DFT results

crystal & system & functional & remark & result \\
\hline
F on O's site in amorphous InGaZnO4 of low density (4.75 g/cm³) & mean over sites & DD-PBE0 & a learned potential made the glass; not checked against measurements & O vacancy filling energy relative to ½F$_{2}$ (q = 0 empty, q = +1 filled, E$_{F}$ at the CBM, negative if exothermic) -3.65 eV \\
N_O in amorphous In-Ga oxide (In:Ga = 1:5) & at an O site originally bonded to Ga at 1.87 Å, Ga at 1.89 Å, In at 2.13 Å & DFT-r2SCAN & a learned potential made the glass; not checked against measurements, and a related check on crystals missed; one site in one model & O vacancy filling energy relative to ½N$_{2}$ (q = 0 empty, q = -1 filled, E$_{F}$ at the CBM, negative if exothermic) -0.69 eV \\
substitutional Cl at the O site in a-InGaZnO with In:Ga:Zn = 5:1:6 & at an O site originally bonded to Zn at 1.91 Å, Zn at 1.93 Å, Zn at 1.94 Å, Zn at 1.98 Å & DFT-r2SCAN & a learned potential made the glass; not checked against measurements; one site in one model & O vacancy filling energy relative to ½Cl$_{2}$ (q = 0 empty, q = +1 filled, E$_{F}$ at the CBM, negative if exothermic) -2.05 eV; O vacancy filling energy relative to ½Cl$_{2}$ (q = +2 empty, q = +1 filled, E$_{F}$ at the CBM, negative if exothermic) -1.75 eV \\
N on O's site in amorphous In-Ga-Zn oxide (In:Ga:Zn = 1:3:2) & at an O site originally bonded to Ga at 1.87 Å, In at 2.07 Å, In at 2.07 Å & DFT-r2SCAN & a learned potential made the glass; not checked against measurements, and a related check on crystals missed; one site in one model & O vacancy filling energy relative to ½N$_{2}$ (q = 0 empty, q = -1 filled, E$_{F}$ at the CBM, negative if exothermic) 0.84 eV; O vacancy filling energy relative to ½N$_{2}$ (q = +2 empty, q = -1 filled, E$_{F}$ at the CBM, negative if exothermic) -0.08 eV \\
F_O in amorphous In-Zn oxide (In:Zn = 1:3) & mean over sites & HSE06 (relaxed in HSE06) & a learned potential made the glass; not checked against measurements; the sites that gave a value needn't be typical & O vacancy filling energy relative to ½F$_{2}$ (q = 0 empty, q = +1 filled, E$_{F}$ at the CBM, negative if exothermic) -4.54 eV; O vacancy filling energy relative to ½F$_{2}$ (q = +2 empty, q = +1 filled, E$_{F}$ at the CBM, negative if exothermic) -4.13 eV \\
substitutional F at the O site in a-InGaZnO with In:Ga:Zn = 1:1:2 & at an O site originally bonded to Ga at 1.83 Å, Zn at 1.95 Å, Zn at 1.97 Å, Zn at 2.05 Å & DD-PBE0 & a learned potential made the glass; not checked against measurements; one site in one model & O vacancy filling energy relative to ½F$_{2}$ (q = 0 empty, q = +1 filled, E$_{F}$ at the CBM, negative if exothermic) -3.73 eV; O vacancy filling energy relative to ½F$_{2}$ (q = +2 empty, q = +1 filled, E$_{F}$ at the CBM, negative if exothermic) -5.36 eV \\
N on O's site in amorphous In-Ga-Zn oxide (In:Ga:Zn = 1:2:1) & at an O site originally bonded to Zn at 1.87 Å, Zn at 1.91 Å, In at 1.99 Å & DFT-r2SCAN & a learned potential made the glass; not checked against measurements, and a related check on crystals missed; one site in one model & O vacancy filling energy relative to ½N$_{2}$ (q = 0 empty, q = -1 filled, E$_{F}$ at the CBM, negative if exothermic) 0.43 eV; O vacancy filling energy relative to ½N$_{2}$ (q = +2 empty, q = -1 filled, E$_{F}$ at the CBM, negative if exothermic) -0.20 eV \\
Cl on O's site in amorphous Ga-Zn oxide (Ga:Zn = 1:5) & at an O site originally bonded to Ga at 1.80 Å, Ga at 1.82 Å, Zn at 1.96 Å & DFT-HSE06 & a learned potential made the glass; not checked against measurements; one site in one model & O vacancy filling energy relative to ½Cl$_{2}$ (q = 0 empty, q = +1 filled, E$_{F}$ at the CBM, negative if exothermic) -0.50 eV; O vacancy filling energy relative to ½Cl$_{2}$ (q = +2 empty, q = +1 filled, E$_{F}$ at the CBM, negative if exothermic) -2.13 eV \\